DFT results

[PBEsol] Ga1 Hf1 S2 [R-3m, rhombohedral]: incompressibility = 43 GPa
[r2SCAN] Au3 Sb1 Sr4 [I4/mmm, tetragonal]: incompressibility = 42 GPa
[r2SCAN] Cu3 Ru2 Y1 [P6/mmm, hexagonal]: incompressibility = 159 GPa
[PBEsol] In1 Mg2 Y3 [P-3m1, trigonal]: incompressibility = 52 GPa
[PET-MAD-S 1.6 (machine-learned potential)] N1 Sn1 Y2 [P6_3/mmc, hexagonal]: incompressibility = 95 GPa
[SevenNet-0 (machine-learned potential)] Al1 Co8 Fe4 Si3 [Pm-3m, cubic]: incompressibility = 217 GPa
[PBEsol] Pd1 Pt7 [Fm-3m, cubic]: incompressibility = 280 GPa
[r2SCAN] NiCu6Al7 [P2/m]: incompressibility = 141 GPa